Simulation summary

PBEsol run on ordered Hf0.75Zr0.25C in No. 139 finished: ρ(300 K) = 14.8 μΩ·cm
PBEsol run on Y3CuZn3Si2 in No. 189 finished: ρ(300 K) = 36.6 μΩ·cm